First-principles data

r²SCAN run on FrLuSe₂(11-20) surface (R-3m), 8.2 Å thin film finished: ionization potential = 4.3 eV
GGA-PBEsol run on SrAg₅In, (100)-cut slab, approx. thickness 7 Å, Au instead of the outermost Ag finished: density of states within about 0.2 eV of the Fermi level = 0.355 states/eV per atom
r2SCAN+rVV10 run on ZrCo3Si2 (C2/m), neutral Si vacancy (7-fold site), 36-atom cell (remark: doubtful) finished: spin polarisation near the Fermi level = -5.45 %, net spin moment of the cell = 3.871 μB, largest spin moment on one atom = 1.460 μB
r²SCAN run on Hf₃Cu (P4/mmm), copper-site zinc, substituted fraction x = 1/8 finished: lattice constant a = 3.150 Å, lattice constant c = 7.879 Å, mean distance from the doped site to its 12 nearest neighbours = 2.944 Å, change in volume per atom = 0.551 %
r2SCAN+D3(BJ)-ATM run on Ga₈NP₇ (R3), neutral antisite phosphorus on the gallium sublattice (site 1 of 4), supercell size: 32 atoms, reference: pure elements finished: formation energy = 1.7 eV
HSE06 run on Zr2InAl (I4/mmm), Fe substituting for Al, 1 in 8 (remark: doubtful) finished: net spin moment of the cell = 3.004 μB
SOGGA run on Pt2CuAl (I4/mmm), (100) surface, 6.0 Å film finished: density of states within about 0.2 eV of the Fermi level = 0.356 states/eV per atom
r²SCAN run on In₄N₂PAs (P3m1), phosphorus-site germanium, substituted fraction x = 1/4 finished: density of states within about 0.4 eV of the Fermi level = 0.140 states/eV per atom
HSE06 run on ZrCu2Ga (Fm-3m) finished: density of states within about 0.4 eV of the Fermi level = 0.246 states/eV per atom
HSE06 run on ZrPdSi (Pnma), zirconium-site scandium, substituted fraction x = 1/8 (remark: doubtful: it includes the strain energy of another functional's geometry) finished: substitution energy = 0.2 eV
LDA run on In₂Al₃P₅ (I-4m2), phosphorus-site sulfur (next to 4 In), substituted fraction x = 1/25 (remark: doubtful: it includes the strain energy of another functional's geometry) finished: substitution energy = 0.0 eV
r²SCAN run on Sr₄Bi₂O (P2₁/m), neutral bismuth self-interstitial, supercell size: 28 atoms finished: net spin moment of the cell = 1 μB, largest spin moment on one atom = 0.207 μB
PET-OMat-S (machine-learned potential) run on Ir₃Ni(110) surface (Pmmm), 6.5 Å thin film finished: surface energy = 2.2 J/m2
r²SCAN run on B₅P₂AsBiSb (P1) finished: bulk modulus = 129 GPa
SOGGA run on TaSnPtS₆ (P1), tantalum-site niobium, substituted fraction x = 1/4 (remark: doubtful: the cells may differ in a second way, such as a distortion that only some of them made, so their differences needn't come from the stated change) finished: density of states within about 0.4 eV of the Fermi level = 0.261 states/eV per atom
r2SCAN+D3(BJ) run on Hf3SnS8 (P2/m), sheet, 1 layer finished: mean distance to the nearest neighbour = 2.535 Å, height between the outermost atoms = 3.067 Å, lattice constant a = 3.642 Å, lattice constant b = 12.66 Å
HISS run on KPbP(11-20) surface (P6₃mc), 4.1 Å thin film finished: calculated smallest direct gap = 1.636 eV
HSE06 run on ThCr2Si2-type SrRh₂As₂(101) surface, 19.1 Å thin film finished: calculated band gap = 0.0 eV
r2SCAN+rVV10 run on VCoGe (Pnma) finished: volume = 12 Å³/atom
optB88-vdW run on Y₃Ni₂AuIn₃ (P31m), yttrium-site lanthanum, substituted fraction x = 1/9 finished: density of states within about 0.4 eV of the Fermi level = 0.631 states/eV per atom
HSE06 run on CoNi₂Ga₆(10-10) surface (P-3m1), 6.9 Å thin film finished: work function = 4.4 eV
vdW-DF3-opt1 run on ZrTi₂MoN₂ (P2/m), nitrogen-site oxygen (next to 4 Ti and 2 Zr), substituted fraction x = 1/8 finished: density of states within about 0.4 eV of the Fermi level = 0.532 states/eV per atom
PBEsol+DMFT run on MgIrRhAl(110) surface (F-43m), 4.3 Å thin film finished: largest lasting moment of a d shell in the paramagnet = 0.132 μB, largest instantaneous moment of a d shell = 1.085 μB, mass enhancement of the quasiparticles = 1.101
HSE06 run on Ba₂CuZnO₄ (P4/mmm), zinc-site gallium, substituted fraction x = 1/4 (remark: doubtful) finished: density of states within about 0.4 eV of the Fermi level = 0.143 states/eV per atom
r²SCAN run on dititanium carbide (I4₁/amd), titanium-site vanadium, substituted fraction x = 1/16 finished: density of states within about 0.4 eV of the Fermi level = 0.515 states/eV per atom
r²SCAN run on Sn2Ge4SeTe5 (P3m1), Sb substituting for Sn (3-fold site), 1 in 6 (remark: doubtful: it includes the strain energy of another functional's geometry) finished: substitution energy = 1.2 eV
HSE06 run on MgSc4In3 (Pmma), Ta substituting for Sc (site 2 of 2), 1 in 16 finished: substitution energy = 1.8 eV
TPSS run on SrAg₂Si₂ (I4/mmm), silver-site copper, Cu doping level: 25% finished: density of states within about 0.4 eV of the Fermi level = 0.322 states/eV per atom
r2SCAN+D3(BJ) run on Ti3Sn12S15P2Se13 (Cm), far pair (remark: doubtful) finished: interaction energy of the pair (negative for attraction) = -0.131 eV
HSE06 run on HfTeH2 (R3m), (11-20) surface, 10.6 Å film finished: calculated smallest direct gap = 1.594 eV
EAM (force field) run on Ti2WAl9 (Fmmm) (remark: doubtful: it relaxed to a cell whose proportions differ from the given one's by over 8%) finished: bulk modulus = 77 GPa
rev-vdW-DF2 run on SrMg₄(110) surface (I4/m), 15.2 Å thin film (remark: doubtful: it includes the strain energy of another functional's geometry) finished: surface energy = 0.6 J/m2